DFT results

1. low-density amorphous InGaZnO4 (4.75 g/cm³), O atom (neighbours Zn at 1.87 Å (which has 3 O), In at 2.09 Å (5 O), In at 2.10 Å (5 O)), undefected host, quenched structure no. 4, broadening width 1 eV, energies corrected to reproduce the experimental peak in ZnO: r2SCAN with half a core hole (remark: such values missed their lab check; a learned potential made the glass) onset energy of the oxygen K-edge NEXAFS spectrum at the 0.25 Mb level 531.06 eV, centre of gravity of the oxygen K-edge X-ray absorption spectrum over 528–548 eV 538.56 eV, position of the 1st of 5 absorption peaks at the O K edge 532.4 eV, hν at the 2nd of 5 O K-edge absorption maxima 534.1 eV, oxygen K-edge NEXAFS peak position (3rd peak out of 5) 536.3 eV, position of the 4th of 5 absorption peaks at the O K edge 539.2 eV
2. amorphous InGaZnO_x (In/Ga/Zn molar ratio 1/3/2), O atom (neighbours Ga at 1.88 Å (which has 4 O), Ga at 1.91 Å (4 O), Ga at 2.10 Å (5 O), Zn at 2.13 Å (5 O)), undefected host, quenched structure no. 4, broadening width 1 eV, energies corrected to reproduce the experimental peak in ZnO: r2SCAN with half a core hole (remark: such values missed their lab check; a learned potential made the glass) onset energy of the oxygen K-edge NEXAFS spectrum at the 0.25 Mb level 533.09 eV, centre of gravity of the oxygen K-edge X-ray absorption spectrum over 528–548 eV 539.21 eV, position of the 1st of 2 absorption peaks at the O K edge 535.3 eV, hν at the 2nd of 2 O K-edge absorption maxima 539.3 eV
3. amorphous In-Ga-O with In:Ga = 3:1, O atom (neighbours In at 2.09 Å (which has 6 O), In at 2.13 Å (5 O), In at 2.13 Å (5 O)), defect-free, quenched sample 1, rearranged to a lower-energy structure, broadened by 1 eV, energy axis aligned to the experimental ZnO peak: LAK with a full core hole on r2SCAN geometries (remark: such values missed their lab check; a learned potential made the glass) onset energy of the oxygen K-edge NEXAFS spectrum at the 0.25 Mb level 531.09 eV, centre of gravity of the oxygen K-edge X-ray absorption spectrum over 528–548 eV 538.11 eV, position of the 1st of 3 absorption peaks at the O K edge 533.0 eV, hν at the 2nd of 3 O K-edge absorption maxima 538.4 eV, oxygen K-edge NEXAFS peak position (3rd peak out of 3) 542.2 eV
4. amorphous In-Ga-Zn oxide (In:Ga:Zn = 1:3:6), O atom (neighbours Ga at 1.84 Å (which has 4 O), Ga at 1.87 Å (4 O), Zn at 2.01 Å (5 O)), defect-free, quenched sample 1, 1 eV broadening, energy scale calibrated to ZnO's measured peak: r2SCAN with a full core hole (remark: such values missed their lab check; a learned potential made the glass) onset energy of the oxygen K-edge NEXAFS spectrum at the 0.25 Mb level 532.37 eV, centre of gravity of the oxygen K-edge X-ray absorption spectrum over 528–548 eV 538.78 eV, position of the 1st of 4 absorption peaks at the O K edge 534.6 eV, hν at the 2nd of 4 O K-edge absorption maxima 537.3 eV, oxygen K-edge NEXAFS peak position (3rd peak out of 4) 539.6 eV, position of the 4th of 4 absorption peaks at the O K edge 543.3 eV
5. amorphous In-Zn-O with In:Zn = 1:1, O atom (neighbours In at 2.07 Å (which has 5 O), Zn at 2.12 Å (4 O), In at 2.21 Å (6 O), In at 2.55 Å (5 O); 2.93 Å from the defect) at an O vacancy (charge +2; the missing O was bonded to 3 In; nearest metals In at 1.9 Å, In at 2.1 Å, In at 2.6 Å, Zn at 2.9 Å and Zn at 3.3 Å), broadening of 1 eV, energy axis shifted so the ZnO peak matches experiment: r2SCAN with half a core hole (remark: such values missed their lab check; a learned potential made the glass) onset energy of the oxygen K-edge NEXAFS spectrum at the 0.25 Mb level 530.80 eV, centre of gravity of the oxygen K-edge X-ray absorption spectrum over 528–548 eV 537.86 eV, position of the 1st of 2 absorption peaks at the O K edge 533.9 eV, hν at the 2nd of 2 O K-edge absorption maxima 536.7 eV
6. amorphous In-Zn-O with In:Zn = 1:3, O atom (neighbours In at 2.04 Å (which has 5 O), Zn at 2.04 Å (4 O), Zn at 2.05 Å (5 O), Zn at 2.43 Å (5 O), Zn at 2.45 Å (5 O)), undefected host, quenched structure no. 2, broadening width 1 eV, energies corrected to reproduce the experimental peak in ZnO: r2SCAN with a full core hole (remark: such values missed their lab check; a learned potential made the glass) onset energy of the oxygen K-edge NEXAFS spectrum at the 0.25 Mb level 531.04 eV, centre of gravity of the oxygen K-edge X-ray absorption spectrum over 528–548 eV 538.07 eV, oxygen K-shell absorption peak energy Ep (only peak) 534.8 eV
7. non-crystalline In2O3, O atom (neighbours In at 2.16 Å (which has 5 O), In at 2.16 Å (5 O), In at 2.17 Å (5 O), In at 2.24 Å (7 O)), defect-free, quenched sample 1, rearranged to a lower-energy structure, broadened by 1 eV, energy axis aligned to the experimental ZnO peak: r2SCAN with half a core hole (remark: such values missed their lab check; a learned potential made the glass) onset energy of the oxygen K-edge NEXAFS spectrum at the 0.25 Mb level 531.50 eV, centre of gravity of the oxygen K-edge X-ray absorption spectrum over 528–548 eV 538.56 eV, position of the 1st of 2 absorption peaks at the O K edge 533.4 eV, hν at the 2nd of 2 O K-edge absorption maxima 540.2 eV
8. amorphous In-Ga-Zn oxide (In:Ga:Zn = 10:1:1), O atom (neighbours In at 2.15 Å (which has 3 O), In at 2.17 Å (5 O), In at 2.19 Å (5 O), In at 2.37 Å (6 O); 2.45 Å from the defect) at an O vacancy (charge 0; the missing O was bonded to 3 In; nearest metals In at 1.5 Å, In at 1.9 Å, In at 2.6 Å, In at 3.0 Å and In at 3.5 Å), 1 eV broadening, energy scale calibrated to ZnO's measured peak: r2SCAN with half a core hole (remark: such values missed their lab check; a learned potential made the glass) onset energy of the oxygen K-edge NEXAFS spectrum at the 0.25 Mb level 530.97 eV, centre of gravity of the oxygen K-edge X-ray absorption spectrum over 528–548 eV 538.05 eV, position of the 1st of 4 absorption peaks at the O K edge 533.3 eV, hν at the 2nd of 4 O K-edge absorption maxima 535.0 eV, oxygen K-edge NEXAFS peak position (3rd peak out of 4) 538.2 eV, position of the 4th of 4 absorption peaks at the O K edge 546.6 eV
9. amorphous In-Ga-Zn oxide (In:Ga:Zn = 1:2:1), O atom (neighbours Ga at 1.82 Å (which has 4 O), In at 2.06 Å (4 O), In at 2.24 Å (5 O); 3.21 Å from the defect) at an O vacancy (charge +2; the missing O was bonded to 2 Ga and 1 Zn; nearest metals Zn at 2.1 Å, Ga at 2.7 Å, Ga at 2.9 Å, Ga at 3.3 Å and Ga at 3.3 Å), 1 eV broadening, energy scale calibrated to ZnO's measured peak: r2SCAN with half a core hole (remark: such values missed their lab check; a learned potential made the glass; includes a lasting rearrangement of the glass) onset energy of the oxygen K-edge NEXAFS spectrum at the 0.25 Mb level 531.66 eV, centre of gravity of the oxygen K-edge X-ray absorption spectrum over 528–548 eV 538.80 eV, position of the 1st of 2 absorption peaks at the O K edge 532.8 eV, hν at the 2nd of 2 O K-edge absorption maxima 538.3 eV
10. amorphous Ga2O3, O atom (neighbours Ga at 1.88 Å (which has 5 O), Ga at 1.91 Å (5 O), Ga at 1.99 Å (5 O)), defect-free, quenched sample 1, 1 eV broadening, energy scale calibrated to ZnO's measured peak: r2SCAN with a full core hole (remark: such values missed their lab check; a learned potential made the glass) onset energy of the oxygen K-edge NEXAFS spectrum at the 0.25 Mb level 532.56 eV, centre of gravity of the oxygen K-edge X-ray absorption spectrum over 528–548 eV 539.19 eV, position of the 1st of 3 absorption peaks at the O K edge 534.2 eV, hν at the 2nd of 3 O K-edge absorption maxima 536.7 eV, oxygen K-edge NEXAFS peak position (3rd peak out of 3) 540.2 eV
11. amorphous InGaZnO_x (In/Ga/Zn molar ratio 3/1/1), O atom (of a hydroxyl; neighbours Zn at 1.97 Å (which has 4 O), In at 2.20 Å (6 O); H at 0.988 Å; 0.99 Å from the defect) at interstitial H (charge +1; as a hydroxyl; nearest metals Zn at 2.4 Å, In at 2.6 Å, Ga at 2.7 Å, In at 3.1 Å and In at 3.1 Å), broadening of 1 eV, energy axis shifted so the ZnO peak matches experiment: LAK with a full core hole on r2SCAN geometries (remark: such values missed their lab check; a learned potential made the glass) onset energy of the oxygen K-edge NEXAFS spectrum at the 0.25 Mb level 533.14 eV, centre of gravity of the oxygen K-edge X-ray absorption spectrum over 528–548 eV 539.43 eV, position of the 1st of 2 absorption peaks at the O K edge 534.7 eV, hν at the 2nd of 2 O K-edge absorption maxima 538.6 eV
12. amorphous InGaZnO_x (In/Ga/Zn molar ratio 1/1/4), O atom (neighbours Zn at 1.92 Å (which has 4 O), Zn at 2.00 Å (4 O), Zn at 2.01 Å (4 O), Zn at 2.05 Å (4 O); 2.42 Å from the defect) at an O vacancy (charge +2; the missing O was bonded to 1 Ga and 3 Zn; nearest metals Zn at 2.2 Å, Zn at 2.4 Å, Ga at 2.4 Å, Zn at 2.6 Å and Ga at 3.1 Å), broadening of 1 eV, energy axis shifted so the ZnO peak matches experiment: LAK with a full core hole on r2SCAN geometries (remark: such values missed their lab check; a learned potential made the glass) onset energy of the oxygen K-edge NEXAFS spectrum at the 0.25 Mb level 532.09 eV, centre of gravity of the oxygen K-edge X-ray absorption spectrum over 528–548 eV 538.43 eV, position of the 1st of 3 absorption peaks at the O K edge 533.9 eV, hν at the 2nd of 3 O K-edge absorption maxima 538.7 eV, oxygen K-edge NEXAFS peak position (3rd peak out of 3) 545.6 eV
13. amorphous InGaZnO_x (In/Ga/Zn molar ratio 2/1/2), O atom (neighbours Ga at 1.97 Å (which has 3 O), Zn at 2.01 Å (4 O), In at 2.15 Å (4 O), In at 2.32 Å (6 O); 2.5 Å from the defect) at an O vacancy (charge 0; the missing O was bonded to 1 In, 1 Ga and 1 Zn; nearest metals Ga at 1.5 Å, Zn at 1.6 Å, In at 2.2 Å, Zn at 3.3 Å and Zn at 3.4 Å), broadening of 1 eV, energy axis shifted so the ZnO peak matches experiment: LAK with a full core hole on r2SCAN geometries (remark: such values missed their lab check; a learned potential made the glass) onset energy of the oxygen K-edge NEXAFS spectrum at the 0.25 Mb level 530.98 eV, centre of gravity of the oxygen K-edge X-ray absorption spectrum over 528–548 eV 538.22 eV, position of the 1st of 3 absorption peaks at the O K edge 531.4 eV, hν at the 2nd of 3 O K-edge absorption maxima 534.9 eV, oxygen K-edge NEXAFS peak position (3rd peak out of 3) 537.7 eV
14. amorphous InGaZnO_x (In/Ga/Zn molar ratio 4/2/3), O atom (neighbours Zn at 1.97 Å (which has 5 O), In at 2.10 Å (6 O), Ga at 2.14 Å (5 O), In at 2.23 Å (6 O)), undefected host, quenched structure no. 2, broadening width 1 eV, energies corrected to reproduce the experimental peak in ZnO: r2SCAN with a full core hole (remark: such values missed their lab check; a learned potential made the glass) onset energy of the oxygen K-edge NEXAFS spectrum at the 0.25 Mb level 531.80 eV, centre of gravity of the oxygen K-edge X-ray absorption spectrum over 528–548 eV 538.36 eV, position of the 1st of 2 absorption peaks at the O K edge 534.9 eV, hν at the 2nd of 2 O K-edge absorption maxima 538.8 eV
15. amorphous InGaZnO_x (In/Ga/Zn molar ratio 5/1/3), O atom (neighbours Zn at 1.88 Å (which has 4 O), Ga at 1.90 Å (4 O), Zn at 1.96 Å (4 O), Zn at 2.04 Å (4 O)), undefected host, quenched structure no. 2, broadening width 1 eV, energies corrected to reproduce the experimental peak in ZnO: r2SCAN with a full core hole (remark: such values missed their lab check; a learned potential made the glass) onset energy of the oxygen K-edge NEXAFS spectrum at the 0.25 Mb level 533.12 eV, centre of gravity of the oxygen K-edge X-ray absorption spectrum over 528–548 eV 538.90 eV, position of the 1st of 3 absorption peaks at the O K edge 535.7 eV, hν at the 2nd of 3 O K-edge absorption maxima 541.4 eV, oxygen K-edge NEXAFS peak position (3rd peak out of 3) 545.2 eV
16. amorphous InGaZnO_x (In/Ga/Zn molar ratio 2/1/1), O atom (of a hydroxyl; neighbours Zn at 2.01 Å (which has 4 O), In at 2.29 Å (6 O), In at 2.40 Å (5 O); H at 0.993 Å; 0.99 Å from the defect) at interstitial H (charge +1; as a hydroxyl; nearest metals Zn at 2.3 Å, Zn at 2.3 Å, In at 2.6 Å, Ga at 2.8 Å and In at 3.0 Å), broadening of 1 eV, energy axis shifted so the ZnO peak matches experiment: r2SCAN with half a core hole (remark: such values missed their lab check; a learned potential made the glass) onset energy of the oxygen K-edge NEXAFS spectrum at the 0.25 Mb level 533.25 eV, centre of gravity of the oxygen K-edge X-ray absorption spectrum over 528–548 eV 539.61 eV, position of the 1st of 2 absorption peaks at the O K edge 535.7 eV, hν at the 2nd of 2 O K-edge absorption maxima 540.3 eV